Computed values

* Li3TaTe4 in P-43m: r²SCAN shear modulus of elasticity 4 GPa, modulus of elasticity in tension 11 GPa
* cubic RaHfO3 in No. 221: HSE theoretical electronic band gap 5.22 eV
* TiSe5 in Cmcm: r²SCAN+D4, with independent particles film extinction coefficient at 193 nm 1.38, refractive index n of the film at 193 nm 1.15
* orthorhombic CdInPS in No. 31: HSE theoretical direct band gap 1.51 eV, theoretical electronic band gap Eg with SOC included 1.51 eV, theoretical density 4.71 g/cm3, signed distance to the hull of all other phases (positive above) 16 meV per atom
* CaMgAlSiP in P3m1: r²SCAN volume 21.3 Å³/atom
* NaBiTeSe in R3m, temperature: 900, bands: hse06, carriers: holes, doping: 19: r²SCAN's bands fitted to HSE06's (with spin-orbit coupling) HSE06+SOC band gap of the bands used 0.90 eV
* zinc rhodium oxide spinel, temperature: 900, bands: hse06, carriers: electrons, doping: 19: AMSET without the carriers' screening of phonons (r²SCAN's bands fitted to HSE06's, with spin-orbit coupling) AMSET-predicted Seebeck coefficient α at 900 K for 10¹⁹ cm⁻³ electron doping -506 μV/K, peak n-type thermoelectric power factor S²σ at 900 K from AMSET 29.7 μW/(cm K²), maximum n-type power factor along the best axis at 900 K (AMSET) 29.7 μW/(cm K²), AMSET peak σS² along the most favourable axis divided by σS² along the least favourable axis at equal n-type doping and 900 K 1.0, peak n-type ZT at 900 K with an assumed lattice thermal conductivity 1.40
* orthorhombic BPH6 in No. 31: the Bethe-Salpeter equation (on r²SCAN's bands) lowest singlet exciton binding energy from the Bethe–Salpeter equation 1.696 eV, energy separation from S1 to the first bright excitonic state 0.000 meV, energy of the first non-dark singlet exciton relative to the lowest singlet 0.000 meV, total oscillator strength of the lowest bright exciton 0.43 per nm³, oscillator strength of the first bright exciton along its strongest polarization direction 1.3 per nm³, exciton singlet–triplet splitting 710.0 meV
* Rb2AgGaAs2 in Ibam: r²SCAN+rVV10 magnetic moment per atom 0.00 μ_B/atom
* cubic Li3Pd(110) surface in No. 225: r²SCAN surface energy per unit area 0.70 J m-2
* monoclinic Zn4BiSb7(101) surface in No. 4: r²SCAN+rVV10 surface energy per unit area 0.61 J m-2
* rhombohedral Mg4GeO6 in No. 166, temperature: 300, bands: hse06, carriers: electrons, doping: 19: perturbation theory (r²SCAN) electronic dielectric constant supplied to AMSET 3.0
* monoclinic MgTe5 in No. 5: r²SCAN+rVV10 magnetic moment per atom 0.00 μ_B/atom
* tetragonal CuAuAl2Te4 in No. 82, temperature: 300, bands: hse06, carriers: electrons, doping: 19: r²SCAN's bands fitted to HSE06's (with spin-orbit coupling) HSE06+SOC band gap of the bands used 1.84 eV
* LaPtTe in Pnma: r²SCAN E_form -1.30 eV/atom
* monoclinic K4MgS3(11-2) surface in No. 12: r²SCAN surface energy per unit area 0.30 J m-2
* MoSi2N4 in P63/mmc: HSE theoretical direct band gap 2.60 eV, theoretical density 4.54 g/cm3, signed distance to the hull of all other phases (positive above) -63 meV per atom
* tetragonal germanium diselenide (GeSe2) in No. 122, gap: G0W0, wavelength: 532, pitch: 239, height: 266: Meep, on r²SCAN with the gap of G0W0 from r²SCAN efficiency η of a metalens zone (λ = 532 nm) 71 %
* monoclinic TiTaO3N(21-1) surface in No. 14: r²SCAN surface energy per unit area 1.10 J m-2
* VBO4 in I41/amd: r²SCAN theoretical density 4.39 g/cm3, signed distance to the hull of all other phases (positive above) 163 meV per atom, cohesive energy of the solid 6.01 eV/atom
* (C2H6)(CH4)(HCl)2(PBrF2) in P-1: HSE theoretical direct band gap 6.22 eV
* Rb4NaLu3Ta2O12 in P21: r²SCANh εs 12.5
* orthorhombic zinc silicon nitride: GW (G0W0 from r²SCAN) theoretical electronic band gap 5.23 eV
* tetragonal Zr4RhN2 in No. 139, spin-orbit: if heavy: linear response in r²SCAN EPC constant λ (r2SCAN, SOC-corrected where applicable) 1.08